First-principles data

| Compound | Space group | Method | Remark | E_form [eV/atom] |
|---|---|---|---|---|
| tetragonal Ba2BiNbO6 | P4/mmm | RPBE | doubtful: it includes the strain energy of another functional's geometry | -2.33 |
| orthorhombic PdNiGe2 | Pmn21 | r²SCAN | doubtful: it includes the strain energy of another functional's geometry | -0.30 |